First-principles data

| Formula | Symmetry | Case | Theory | Remark | Computed energy band gap [eV] |
|---|---|---|---|---|---|
| orthorhombic CaFeF5 | Immm | - | PBEsol | doubtful: it relaxed to a cell whose proportions differ from the given one's by over 8% | 1.39 |
| monoclinic Co2Pd3Pt4 | C2/m | in the unit cell of Co2Pd3Ni4 | PBEsol | - | 0.00 |
| tetragonal SrNi2SiGe | I4mm | - | HSE06 | - | 0.00 |
| cubic Rb2AgBiBr6 | Fm-3m | uniaxial strain ∥ [111]: +1% | PBEsol | - | 1.05 |
| monoclinic Si2SSe3 | C2/m | C2/m atomic arrangement with 0% mixed pairs | HLE17 | - | 2.59 |
| Ba4SrTe5 | R-3m | - | B1WC | - | 2.40 |
| trigonal MgIn2S3 | P-3m1 | - | TM | - | 0.00 |
| tetragonal AlGaTe2 | P4/nmm | - | v2-sregTM | - | 0.00 |